Simulation summary

When an O atom (bonded to 1 In, 1 Ga and 1 Zn; to 2 In and 1 Ga without the defect; 3.29 Å from the defect) at an O vacancy (charge +2; the missing O was bonded to 3 In and 1 Zn; nearest metals Zn at 1.7 Å, In at 2.2 Å, In at 2.3 Å, Ga at 3.1 Å and Ga at 3.3 Å) in amorphous InGaZnO4 is calculated with HSE06 on r2SCAN geometries (remark: such values missed their lab check; a learned potential made the glass; includes a lasting rearrangement of the glass), the ¹⁷O C_Q is 5.03 MHz.